First-principles data

Q: What does PET-MAD-S 1.6 (machine-learned potential) give for a (10-10) slab of trigonal Br6LiRb2Rh [P-3m1, trigonal] (12.6 Å thin film)?
A: The γ_surf is 0.13 J m-2.

Task: estimate the vdW-DF-C09 result for a (110) slab of cubic Cs2F6Pt [Fm-3m, cubic] (6.3 Å thin film) (remark: doubtful: it includes the strain energy of another functional's geometry).
Answer: γ_surf 0.29 J m-2

Q: What does GGA-PBEsol give for a (100) slab of tetragonal MoTa4 [I4/m, tetragonal] (18.2 Å thin film)?
A: The γ_surf is 3.09 J m-2.

Q: What does PET-OMat-S (machine-learned potential) give for a (100) slab of tetragonal V8W [I4/mmm, tetragonal] (8.9 Å thin film)?
A: The γ_surf is 2.47 J m-2.

Q: What does r2SCAN+D3(BJ) give for a (11-20) slab of trigonal AsBeHSr [P3m1, trigonal] (4.0 Å thin film)?
A: The γ_surf is 0.94 J m-2.

Q: What does LDA give for a (11-20) slab of hexagonal AlC2Mn4Sn [P-6m2, hexagonal] (7.3 Å thin film) (remark: not the ground state; doubtful: it includes the strain energy of another functional's geometry)?
A: The γ_surf is 2.09 J m-2.

Q: What does GGA-PBEsol give for a (110) slab of tetragonal CuHfTi [I4mm, tetragonal] (10.7 Å thin film)?
A: The γ_surf is 2.15 J m-2.

Task: estimate the HSE result for a (110) slab of tetragonal AuPtW [P4/nmm, tetragonal] (9.8 Å thin film) (remark: doubtful: it includes the strain energy of another functional's geometry).
Answer: γ_surf 2.34 J m-2

Q: What does r²SCAN give for a (10-10) slab of rhombohedral Cu5Mg [R32, rhombohedral] (5.2 Å thin film)?
A: The γ_surf is 1.53 J m-2.

Task: estimate the PET-MAD-S 1.6 (machine-learned potential) result for the (11-20) surface of InSbSnS [R3m] (9.5 Å film).
Answer: γ_surf 0.18 J m-2

Q: What does HSE give for the (001) surface of Mn4GeS8 [F-43m] (4.6 Å film) (remark: doubtful: it includes the strain energy of another functional's geometry)?
A: The γ_surf is -0.05 J m-2.

Q: What does SCAN+rVV10 give for a (110) slab of tetragonal Ag9Cu [P4/m, tetragonal] (18.0 Å thin film) (remark: doubtful: it includes the strain energy of another functional's geometry)?
A: The γ_surf is 1.41 J m-2.

Task: estimate the r²SCAN result for a (110) slab of monoclinic In3Se4 [C2/m, monoclinic] (3.8 Å thin film).
Answer: γ_surf 0.24 J m-2

Task: estimate the HSE result for a (100) slab of orthorhombic AuScY2 [Imm2, orthorhombic] (7.1 Å thin film) (remark: doubtful: it includes the strain energy of another functional's geometry).
Answer: γ_surf 1.18 J m-2

Q: What does HISS give for the (11-20) surface of NaGeP [P63mc] (9.0 Å film) (remark: doubtful: it includes the strain energy of another functional's geometry)?
A: The γ_surf is 0.82 J m-2.

Task: estimate the HSE12s result for a (11-20) slab of rhombohedral Br2Li4NNa [R-3m, rhombohedral] (5.7 Å thin film) (remark: doubtful: it includes the strain energy of another functional's geometry).
Answer: γ_surf 0.25 J m-2

Q: What does GGA-PBEsol give for a (100) slab of tetragonal Sb2SrZn [I4/mmm, tetragonal] (8.7 Å thin film)?
A: The γ_surf is 0.56 J m-2.

Q: What does r²SCAN give for a (010) slab of monoclinic BiCdClS2 [C2/m, monoclinic] (7.9 Å thin film)?
A: The γ_surf is 0.34 J m-2.

Task: estimate the vdW-DF2 result for a (010) slab of monoclinic Au3CaSn3 [P2_1/m, monoclinic] (7.0 Å thin film) (remark: doubtful: it includes the strain energy of another functional's geometry).
Answer: γ_surf 0.33 J m-2

Task: estimate the MACE-MPA-0 (machine-learned potential) result for a (010) slab of orthorhombic Rh5Si3 [Pbam, orthorhombic] (10.1 Å thin film).
Answer: γ_surf 1.98 J m-2

Task: estimate the vdW-DF2 result for a (001) slab of orthorhombic Al2Cu3Zn [Imma, orthorhombic] (12.5 Å thin film) (remark: doubtful: it includes the strain energy of another functional's geometry).
Answer: γ_surf 0.32 J m-2

Task: estimate the HSE result for a (110) slab of tetragonal NSZr4 [I4_1md, tetragonal] (8.4 Å thin film) (remark: doubtful: it includes the strain energy of another functional's geometry).
Answer: γ_surf 1.95 J m-2

Q: What does HISS give for a (110) slab of tetragonal ScY2Zn [P4mm, tetragonal] (9.7 Å thin film) (remark: doubtful: it includes the strain energy of another functional's geometry)?
A: The γ_surf is 1.05 J m-2.

Task: estimate the PET-OMAD-S (machine-learned potential) result for a (10-10) slab of trigonal Cl6NaRb2Rh [P-3m1, trigonal] (12.0 Å thin film).
Answer: γ_surf 0.09 J m-2